Computed values

Task: estimate the r2SCAN+rVV10 result for the (101̄0) surface plane of rhombohedral Nb₈Fe (space group R3̄, No. 148).
Answer: γ_surf 2.51 J/m^2

Task: estimate the r²SCAN result for RbSc3Se4 (space group P63/mmc).
Answer: enthalpy of formation -1.83 eV atom⁻¹

Task: estimate the r²SCAN result for monoclinic Ag₅ScF₈ (space group C2, No. 5).
Answer: enthalpy of formation -2.03 eV atom⁻¹

Q: What does r²SCAN give for tetragonal Ti₃Si₂ (space group P4/mbm, No. 127)?
A: The Drude plasma frequency calculated with r2SCAN is 3.47 eV, the line resistivity at 8 nm linewidth and 300 K (square cross-section, r2SCAN) is 29.8 μΩ-cm, the r2SCAN electron-phonon resistivity at 77 K in the Ziman approximation is 2.66 μΩ-cm, the τ_Drude (300 K, r2SCAN) is 13.0 fs, the phonon-limited (1/ρ)(dρ/dT) at T = 300 K from r2SCAN is 0.409 % per K and the resistivity anisotropy ρ_max/ρ_min is 1.90.